r2SCAN meta-GGA predicts that Sr<sub>2</sub>CaAg<sub>2</sub>Al<sub>7</sub> (R-3m, #166) has an Im ε<sub>inter</sub> at ħω = 3 eV of 12 and an Im ε<sub>inter</sub> at ħω = 5 eV of 4.0.
r2SCAN meta-GGA predicts that TiPtAl (P6<sub>3</sub>/mmc, #194) has a Ti-projected spin moment magnitude from a calculation with spin-orbit coupling of 0.40 μB.
HSE06 hybrid DFT gives CdIn<sub>4</sub>As<sub>4</sub>Se (R3m, #160) a theoretical minimum direct energy gap of 0.44 eV, a theoretical fundamental gap including spin–orbit effects of 0.31 eV and a theoretical minimum direct band gap with spin-orbit coupling of 0.31 eV.
r2SCAN+rVV10 gives Sr<sub>10</sub>Bi<sub>4</sub>O<sub>3</sub> (I4/mmm, #139) a real part ε<sub>1</sub> of the complex permittivity for 633 nm light of 5.3 and an ε″(633 nm) of 0.41.
r2SCAN+U+rVV10 shifted to the HSE06 gap gives C<sub>3</sub>H<sub>9</sub>Cl<sub>3</sub>MnN<sub>2</sub>O<sub>2</sub> (Pca2<sub>1</sub>, #29) a photon energy at which the direct absorption coefficient reaches 1 μm⁻¹ of 5.29 eV, a theoretical absorption threshold measured from the band-gap energy of 0.06 eV, a photon energy at which the direct absorption coefficient reaches 10 μm⁻¹ of 6.28 eV, an optical absorption coefficient for vertical transitions at a wavelength of 589 nm of 0.00 per μm and a photovoltaic efficiency limit of a 0.5 μm film from direct optical transitions of 0.0 %.
r2SCAN meta-GGA predicts that Sr<sub>6</sub>Au<sub>2</sub>In (Immm, #71) has an intraband plasma frequency of 1.70 eV, an RMS Fermi velocity of 2.46 ×10⁵ m/s, a product of electrical resistivity ρ and carrier mean free path λ of 47.0 ×10⁻¹⁶ Ω m², a min. plasma freq. of 1.32 eV, a largest principal value of ω<sub>p</sub> of 2.11 eV and a product of bulk resistivity and mean free path (ρ<sub>0λ</sub>) along the optimal axis of 35.1 ×10⁻¹⁶ Ω m².
r2SCAN+rVV10 predicts that Cs<sub>2</sub>NaHgCl<sub>5</sub> (Cmc2<sub>1</sub>, #36) has a d<sub>NN</sub>(Hg–Cl) of 2.48 Å, a d<sub>NN</sub>(Na–Cl) of 2.58 Å and a d<sub>NN</sub>(Cs–Cl) of 3.37 Å.
r2SCAN+U predicts that TiO (P1, #1) has an enthalpy of formation of -2.53 eV atom⁻¹. When TiO (phase not stated) is measured, the formation enthalpy is -519.7 kJ/mol (298 K).
r2SCAN+rVV10 gives Rb2Li3I5 (C2/m) an E<sub>hull</sub> of 1 meV atom⁻¹, a cohesive energy per atom of 2.89 eV atom⁻¹, a mass density of 3.88 g cm⁻³ and an E<sub>form</sub> (SOC) of -1.496 eV atom⁻¹.
r2SCAN meta-GGA gives Cu<sub>2</sub>PdGa (P4/mmm, #123) a ρλ figure of merit along the worst transport axis of 8.35 ×10⁻¹⁶ Ω m².
r2SCAN meta-GGA gives CaRhAs<sub>2</sub> (I4/mmm, #139) a ρλ figure of merit along the worst transport axis of 104 ×10⁻¹⁶ Ω m².
r2SCAN meta-GGA gives BaPdPtIn2 (P4/nmm) a CIE L* of 82, an a* value of -2, a CIELAB b* of 16 and a chroma (C*<sub>ab</sub>) of 17.
r2SCAN meta-GGA predicts that TiPdSn (P6<sub>3</sub>/mmc, #194) has a Ti-projected spin moment magnitude from a calculation with spin-orbit coupling of 0.97 μB.
r2SCAN meta-GGA gives VCrFeAl (F-43m, #216) an intraband plasma frequency of 2.72 eV, an RMS Fermi velocity of 2.10 ×10⁵ m/s, a product of electrical resistivity ρ and carrier mean free path λ of 16.1 ×10⁻¹⁶ Ω m² and a current spin polarization of -100 %.
r2SCAN+rVV10 shifted to the HSE06 gap predicts that GdAg<sub>3</sub>Cl<sub>6</sub> (C2, #5) has a photon energy at which the direct absorption coefficient reaches 1 μm⁻¹ of 3.97 eV, a theoretical absorption threshold measured from the band-gap energy of 0.17 eV, a photon energy at which the direct absorption coefficient reaches 10 μm⁻¹ of 5.51 eV, an optical absorption coefficient for vertical transitions at a wavelength of 589 nm of 0.00 per μm and a photovoltaic efficiency limit of a 0.5 μm film from direct optical transitions of 0.0 %.
r2SCAN+U+rVV10 predicts that PuVCl<sub>5</sub> (P2<sub>1</sub>/m, #11) has a Pu-projected spin moment magnitude from a calculation with spin-orbit coupling of 4.52 μB and a V-projected spin moment magnitude from a calculation with spin-orbit coupling of 2.49 μB.
r2SCAN shifted to the HSE06 gap gives EuAl2O(BO3)2 (R32) a RI (long-wavelength limit) of 1.55, an electronic dielectric constant of 2.40, a 589 nm refractive index of 1.56, a birefringence in the long-wavelength limit of 0.041, a double refraction for 589 nm light of 0.044 and an Abbe number V<sub>d</sub> of 43.
r2SCAN meta-GGA predicts that VFeNiGa (I-4m2, #119) has a V 3d PDOS at E<sub>F</sub> (states/eV/V atom) of 1.08, a Fe 3d PDOS at E<sub>F</sub> (states/eV/Fe atom) of 0.35, a Ni 3d PDOS at E<sub>F</sub> (states/eV/Ni atom) of 0.82, a Ga 4s PDOS at E<sub>F</sub> (states/eV/Ga atom) of 0.011 and a Ga 4p PDOS at E<sub>F</sub> (states/eV/Ga atom) of 0.17.
r2SCAN+rVV10 shifted to the HSE06 gap predicts that C11H12N4O (C2/c) has a photon energy at which the direct absorption coefficient reaches 1 μm⁻¹ of 4.08 eV, a theoretical absorption threshold measured from the band-gap energy of 0.01 eV, a photon energy at which the direct absorption coefficient reaches 10 μm⁻¹ of 4.19 eV, an optical absorption coefficient for vertical transitions at a wavelength of 589 nm of 0.00 per μm and a photovoltaic efficiency limit of a 0.5 μm film from direct optical transitions of 0.0 %.
r2SCAN meta-GGA gives Pd<sub>2</sub>AuGa<sub>4</sub> (C2/m, #12) a CIE L* of 82, an a* value of 2, a CIELAB b* of 1 and a chroma (C*<sub>ab</sub>) of 3.
r2SCAN meta-GGA predicts that Cu<sub>2</sub>Al<sub>2</sub>Se<sub>3</sub>S (C2, #5) has an average QTAIM charge of Cu of 0.45 e, an average QTAIM charge of Al of 2.24 e, an average QTAIM charge of Se of -1.32 e and an average QTAIM charge of S of -1.42 e.
r2SCAN meta-GGA gives Sr2PdPtZn (Imm2) a shear modulus μ of 28.0 GPa, a modulus of elasticity of 73.2 GPa, a Poisson coefficient of 0.31, a mass density of 7.61 g cm⁻³, an inverse volume compressibility of 62.3 GPa and an A^U of 0.29.
r2SCAN meta-GGA predicts that FeIr<sub>7</sub> (Fm-3m, #225) has a cell volume per atom of 14.0 Å³ per atom.
r2SCAN+rVV10 predicts that C<sub>6</sub>H<sub>6</sub>AgNO<sub>2</sub> (P2<sub>1</sub>/c, #14) has an E<sub>hull</sub> of 277 meV atom⁻¹, a cohesive energy per atom of 4.82 eV atom⁻¹ and a mass density of 2.49 g cm⁻³.